DFT results

At the DFT (PBEsol) level, Mo substituting for Cu in L10 AuCu in P4/mmm (1 in 16) shows a density of states within about 0.4 eV of the Fermi energy of 0.402 states/eV per atom. According to LDA (VWN), substitutional scandium (site 1 of 2) in monoclinic Ti in C2/m (1-in-36 replacement) has a density of states within about 0.4 eV of the Fermi energy of 1.529 states/eV per atom.